Calculations on Nb_Ti in TiTaCr4 intermetallic (space group F-43m, #216) (1 in 4) with PBEsol yield a near-Fermi-level density of states (DOS, window half-width ≈ 0.4 eV) of 0.852 states/eV per atom.

With HSE12, we obtain for Ru_V⁰ in Sc4VRu5 intermetallic (space group P4/mmm, #123) (40-atom cell) a near-Fermi-level density of states (DOS, window half-width ≈ 0.4 eV) of 0.390 states/eV per atom.

With PBEsol, we obtain for V_Fe⁰ (next to 6 Fe and 8 Ti) in Ti4Fe5Al intermetallic (space group P4/mmm, #123) (40-atom cell) a near-Fermi-level density of states (DOS, window half-width ≈ 0.4 eV) of 0.735 states/eV per atom.

Calculations on Ir_Nb in a sheet of palladium niobium telluride (PdNb2Te6) (1 in 6) with PBEsol yield a near-Fermi-level density of states (DOS, window half-width ≈ 0.4 eV) of 0.369 states/eV per atom.

With LDA, we obtain for AuCu6Sn5 intermetallic (space group P-6m2, #187) a near-Fermi-level density of states (DOS, window half-width ≈ 0.4 eV) of 0.370 states/eV per atom.

With LDA, we obtain for a neutral H interstitial in epsilon-Ti2N (space group P42/mnm) (24-atom cell) a near-Fermi-level density of states (DOS, window half-width ≈ 0.4 eV) of 0.499 states/eV per atom.

Calculations on Zn substituting for Pt in PtAu3 (space group Pmm2) (1 in 8) with r2SCAN yield a near-Fermi-level density of states (DOS, window half-width ≈ 0.4 eV) of 0.360 states/eV per atom.

Calculations on LaNiAl intermetallic (space group P2_1/c, #14) with r2SCAN yield a near-Fermi-level density of states (DOS, window half-width ≈ 0.4 eV) of 0.520 states/eV per atom.

Calculations on V_Hf⁰ (site 2 of 2) in Hf2CSn (space group R3m, #160) (28-atom cell) with r2SCAN+D3(BJ)-ATM yield a near-Fermi-level density of states (DOS, window half-width ≈ 0.4 eV) of 0.320 states/eV per atom.

Calculations on Fe_Ir⁰ in FeIr4Co3 intermetallic (space group I4/mmm, #139) (32-atom cell) with HSE06 (remark: doubtful: the cells may be in different spin or electronic states, so their differences needn't come from the stated change) yield a near-Fermi-level density of states (DOS, window half-width ≈ 0.4 eV) of 0.493 states/eV per atom, a degree of spin polarisation around EF of -15.11 % and a net spin magnetisation per cell of 54.72 μB.

With HSE06, we obtain for Cu_Y⁰ in YPt2Cu intermetallic (space group P4/mmm, #123) (32-atom cell) a near-Fermi-level density of states (DOS, window half-width ≈ 0.4 eV) of 0.171 states/eV per atom.

Calculations on Sn7Ge6Si3 (space group P3m1, #156) with PBEsol yield a near-Fermi-level density of states (DOS, window half-width ≈ 0.4 eV) of 0.173 states/eV per atom.

Calculations on Ba2PtCu intermetallic (space group R3m, #160) with r2SCAN+SOC yield a near-Fermi-level density of states (DOS, window half-width ≈ 0.4 eV) of 0.702 states/eV per atom.

Calculations on calcium palladium antimonide (Ca2Pd6Sb3) (space group P-62m, #189) with r2SCAN yield a near-Fermi-level density of states (DOS, window half-width ≈ 0.4 eV) of 0.349 states/eV per atom.

With SOGGA, we obtain for scandium platinum aluminum germanide (Sc2Pt4AlGe) (space group Amm2, #38) a near-Fermi-level density of states (DOS, window half-width ≈ 0.4 eV) of 0.304 states/eV per atom.

With HSE06, we obtain for Fe_Al in niobium aluminum carbide (Nb4AlC3) (space group P6_3/mmc, #194) (25% Fe) a near-Fermi-level density of states (DOS, window half-width ≈ 0.4 eV) of 0.272 states/eV per atom, a degree of spin polarisation around EF of 2.10 %, a net spin magnetisation per cell of 2.813 μB and a maximum site-projected spin moment of 3.234 μB.